We ran rev-vdW-DF2 on the reaction MoH2Cp2* → MoH2(Cp)* + (Cp)* on Mo(321) precovered with 1.8 (Cp) per nm² (1.67 nm² cell) (remark: this method missed its lab check on clean surfaces' barriers; the barrier may be far too high, as the path may not begin at the reactant's lowest pose) and found that its ETS(covered) − ETS(clean), both relative to the gas phase is 1.70 eV. We ran r2SCAN+rVV10 on rescaled r2SCAN geometries on one Cl atom captured by the Zr monovacancy in ZrSi2 (zirconium disilicide) in Cmcm, orthorhombic (Cl surrounded by 3 Zr and 7 Si, with matrix Si pushed off the regular sites) (remark: not checked against measurements) and found that its vacancy trapping energy of interstitial chlorine neglecting zero-point energy (positive when trapping is favorable) is 2.30 eV and its trapping energy of interstitial chlorine at the vacancy (positive if trapping is favourable, including r2SCAN zero-point energy) is 2.31 eV. We ran r2SCAN molecular dynamics on the recoil ejection of O from the surface of initially clean W(110) surface with O at a coverage of 21.2 × 10¹⁴ cm⁻² (outward normal impulse on an outermost oxygen atom bound to 1 surface tungsten atom, 0.85 nm² simulation cell at 0 K) (remark: not checked against measurements) and found that its outward kinetic energy of the emitted oxygen atom far from the surface, estimated for a recoil of 9.18 eV is 0.14 eV and its outward kinetic energy of the emitted oxygen atom far from the surface, estimated for a recoil of 11.61 eV is 2.98 eV. We ran PW6B95-D3(BJ)//ωB97X-D3(BJ) on the insertion channel of the gas-phase GeH2 + RhCl3 reaction leading to Rh(GeH2Cl)Cl2 (remark: the same calculation in ωB97M-V missed its lab check on activation energies; a ground state's spin is unsure) and found that its H(TS) − ΣH(isolated starting reactants) at 298 K for step 2 of 2 on the singlet path is -313.1 kJ/mol. When a Ga atom (bonded to 4 O at 1.80 to 1.87 Å) in amorphous Ga-Zn oxide (Ga:Zn = 2:1) (defect-free, quenched sample 3) is calculated with r2SCAN with semicore states (remark: such values missed their lab check; a learned potential made the glass), the ⁷¹Ga C_Q is 19.1 MHz. When a 4-atom Au cluster on bare rutile TiO2(110) (lowest form found, unreacted with the surface) is calculated with DFT (PBEsol) (remark: the same calculation in r2SCAN+rVV10 missed its lab check; depends on the slab's thickness), the Eb/n relative to isolated adatoms (positive = attractive) is 1.55 eV, the E_(N−1) + E1 − EN (adsorbed clusters and isolated adatom) is 1.91 eV, the formation energy per atom relative to the bulk metal is 1.36 eV, the Eb = (E_slab + n E_atom − E_cluster/slab)/n is 2.37 eV and the dissociation energy into adsorbed 2-atom and 2-atom clusters is 0.64 eV. When the reaction PH2C(CH3)3(g) → PHC(CH3)3* + H* (dissociative adsorption; PHC(CH3)3 goes to the Ga atom and H to the P atom) at the two atoms of one dimer (bare Ga and bare P) on clean GaP(001)-(2×4), heterodimer-terminated (A_cell = 2.36 nm²) is calculated with r2SCAN+rVV10 (remark: this method missed its lab check on barriers), the ΔE‡ relative to the adsorbed reactants is 1.07 eV, the transition-state energy relative to the separated reactants is -0.06 eV and the Ea,rev is 0.99 eV. We ran r2SCAN ΔSCF on r2SCAN+rVV10 geometries on a C atom (in CO; bonded to O, and to 3 Ta of the surface) of the adsorbed product of the step Ru(dmbd)(CO)3 → Ru(dmbd)(CO)2* + CO* (dmbd = 2,3-dimethylbutadiene) on pristine tantalum (110) substrate (adsorbed at a surface density of 0.81 × 10¹⁴ per cm²) (remark: not checked against measurements; the product may have lower forms) and found that its initial-state part of the C 1s shift (relative to C bonded to O and Ru in gaseous Ru(dmbd)(CO)3, after adding the adsorbate-free surface's work function) is -0.77 eV.